Computed values

Calculations on the homogeneous gas-phase silylation step Al(CH3)2Cl + SiH2Cl2 → Al(SiHCl2)(CH3)2 + HCl with PBE0-D3(BJ)//ωB97X-D3(BJ) (remark: not checked against measurements; the saddle lies below the separated products) yield a 298 K activation enthalpy for the singlet channel measured from the separated-reactant asymptote of 138.1 kJ mol⁻¹. Calculations on the gas-phase reaction WF5 + SiH4 → WHF4 + SiH3F with ωB97M(2)//PBE0-D3(BJ) (remark: not checked against measurements) yield a single-step enthalpy of the transition state relative to separated reactants at 298 K of 32.7 kJ mol⁻¹.